Simulation summary

DFT (PBE) predicts that CoPt2Ni9 (P4/mmm, no. 123) has a total magnetic moment per atom of 0.71 μB per atom.
DFT (PBEsol) gives Cu4SnSiO8 (I-4) a total magnetic moment per atom of 0.23 μB per atom.
DFT (PBE) gives MgMn5S3Se3 (P3m1, no. 156) (-1.5% biaxial strain parallel to (10-10)) a total magnetic moment per atom of 2.08 μB per atom.
DFT (PBEsol) gives CdCl2-type CoCl2 (R-3m) a total magnetic moment per atom of 1.00 μB per atom.
DFT (PBE) predicts that Co2FeIn (P4/mmm, no. 123) has a total magnetic moment per atom of 1.30 μB per atom.
r2SCAN meta-GGA predicts that LiMn2O4 (Fd-3m) has a total magnetic moment per atom of 0.71 μB per atom.
vdW-DF predicts that CdI2-type iron(II) iodide has a total magnetic moment per atom of 1.33 μB per atom.
DFT (PBEsol) gives MnZn4S5 (P3m1) (-0.8% biaxial strain in the (11-20) plane) a total magnetic moment per atom of 0.50 μB per atom.
AM05 gives ThCr2Si2-type LaCo2P2 (ferromagnetic) a total magnetic moment per atom of 0.14 μB per atom. When LaCo2P2 (tetragonal, I4/mmm) is measured, the saturation moment per atom is 0.156 μB (magnetic measurement).
DFT-LDA predicts that MnZnO2 (P-6m2, no. 187) (remark: not the ground state) has a total magnetic moment per atom of 1.20 μB per atom.
LAK predicts that CoNiF4 (Cmmm) has a total magnetic moment per atom of 0.17 μB per atom.
DFT (PBE) predicts that MoFeB2 (I4_1md, no. 109) has a total magnetic moment per atom of 0.44 μB per atom.